When ZrPtGe2 (Pmma) is calculated with DFT (LDA), the enthalpy of formation is -0.64 eV/atom.

When a neutral tungsten monovacancy (V_{W}) (site 2 of 2) in MoW3Te8 (P-6m2, no. 187) (simulation box of 36 atoms) is calculated with DFT-PBEsol (remark: doubtful), the total spin moment ms of the cell is 0.254 μ_B and the largest single-site spin moment (m_max) is 0.106 μ_B.

When a NiPdSi2(010) slab (P21/m, no. 11) (film 8.5 angstroms in thickness) is calculated with DFT-PBEsol, the surface formation energy is 1.84 J m⁻².

When a CoVB2(100) slab (I-4m2, no. 119) (film 7.4 angstroms in thickness) is calculated with DFT-PBEsol, the nearest-neighbor distance averaged over all atoms is 1.933 Å, the extent of the slab's atomic coordinates along the surface normal is 5.832 Å and the min. internuclear distance is 1.737 Å.